At the r2SCAN meta-GGA level, Y2Ge2O7 (yttrium pyrogermanate) [P2_1/c] shows an ε_elec from r2SCAN of 3.32.

At the r²SCAN+rVV10 level, dimolybdenum nitride (001) on a tantalum nitride (11-20) [P-62m] substrate shows a shortest interatomic distance across the interface of 2.03 Å.

According to HSE06 + SOC, In0.0625Ga0.9375As/In0.3125Ga0.6875As0.9375P0.0625 on In0.3125Ga0.6875As0.9375P0.0625(001) has a conduction band offset Ec(In0.3125Ga0.6875As0.9375P0.0625) − Ec(In0.0625Ga0.9375As) of -0.141 eV, a valence band offset Ev(In0.0625Ga0.9375As) − Ev(In0.3125Ga0.6875As0.9375P0.0625) of 0.0695 eV, a computed Eg(In0.0625Ga0.9375As) of 0.938 eV and a computed Eg(In0.3125Ga0.6875As0.9375P0.0625) of 0.867 eV.

According to r²SCAN+rVV10, titanium monoselenide (10-10) on a body-centered cubic tungsten (110) substrate, coincidence cell 4 has a work of separation (WoS) of 2.78 J m-2, a shortest interatomic distance across the interface of 2.48 Å and a Φ(TiSe) − Φ(W) of -1.05 eV.